formula & system & theory & result \\
\hline
third transition state in the aqueous cleavage of the Si-O bond of Si(OH)3-OSn(OH)3 (a cluster model of a silicate of Sn) by water & 3 further explicit waters, in pure water, associative path; at this point: Si-O breaks & B3LYP-D4/C-PCM & internuclear distance of the scissile Si–O bond to the leaving group 2.262 Å; magnitude of the unstable-mode frequency 149 cm⁻¹ \\
second transition state in Si-O bond breaking of SiH$_{2}$(GeH$_{3}$)-OH (a SiGe cluster) by H$_{3}$O⁺-driven acid hydrolysis in water & 3 further explicit waters, etchant at 1 mol/L, associative path; at this point: Si-O breaks and H transfer & B3LYP-D4/C-PCM & internuclear distance of the scissile Si–O bond to the leaving group 2.578 Å; magnitude of the unstable-mode frequency 424 cm⁻¹ \\
first transition state in the aqueous cleavage of the Si-O bond of Si(OH)2-O in the ring Si(OH)2O(SiH2O)2 (a cluster model of strained SiO2) by HO2⁻ (keeping its O-O bond) & 3 further explicit waters, etchant at 1 mol/L, associative path; at this point: Si-O forms & B3LYP-D4/C-PCM & internuclear distance of the scissile Si–O bond to the leaving group 1.655 Å; magnitude of the unstable-mode frequency 122 cm⁻¹; r(Si–O, forming) 2.403 Å; angle of the bond being formed to the leaving-group bond 80 ° \\
Si(CH$_{3}$)(OCH$_{3}$)$_{3}$ + Al(CH$_{3}$)$_{3}$ → Si(CH$_{3}$)$_{2}$(OCH$_{3}$)$_{2}$ + Al(CH$_{3}$O)(CH$_{3}$)$_{2}$ ligand-exchange transition state in the gas phase & singlet path & ωB97X-D3(BJ) & breaking Si–O bond length 1.83 Å; MBO of the breaking Si–O bond 0.66; breaking Al–C bond length 2.11 Å; MBO of the breaking Al–C bond 0.58; length of the developing silicon–carbon bond 2.19 Å; Mayer bond index for the forming Si-C bond 0.61 \\
the first transition state in the aqueous cleavage of the Si-O bond of Si(OH)3-OH by OH⁻ & 4 further explicit waters, etchant at 1 mol/L, associative path; at this point: Si-O forms & B3LYP-D4/C-PCM & internuclear distance of the scissile Si–O bond to the leaving group 1.663 Å; magnitude of the unstable-mode frequency 186 cm⁻¹; r(Si–O, forming) 2.360 Å; angle of the bond being formed to the leaving-group bond 80 ° \\
the second transition state in the aqueous cleavage of the Si-O bond of SiF3-OPO(OH)2 (a cluster model of phosphosilicate glass) by H3PO4 & 3 further explicit waters, etchant at 1 mol/L, associative path; at this point: Si-O breaks and 2 H transfers & B3LYP-D4/C-PCM & internuclear distance of the scissile Si–O bond to the leaving group 2.287 Å; magnitude of the unstable-mode frequency 176 cm⁻¹ \\
the third intermediate in the aqueous cleavage of the Si-O bond of Si(OSiH3)F2-OSiH3 (a cluster model of SiO2) by HF2⁻ & 2 further explicit waters, etchant at 1 mol/L, associative path; at this point: adduct & B3LYP-D4/C-PCM & internuclear distance of the scissile Si–O bond to the leaving group 1.939 Å \\
first transition state in the aqueous cleavage of the Si-O bond of Si(OH)3-OGe(OH)3 (a cluster model of SiGe's oxide) by OH⁻ with N(CH3)4⁺ & 3 further explicit waters, etchant at 1 mol/L, its parts already together, associative path; at this point: Si-O forms and H transfer & B3LYP-D4/C-PCM & internuclear distance of the scissile Si–O bond to the leaving group 1.673 Å; magnitude of the unstable-mode frequency 715 cm⁻¹; r(Si–O, forming) 1.905 Å; angle of the bond being formed to the leaving-group bond 90 ° \\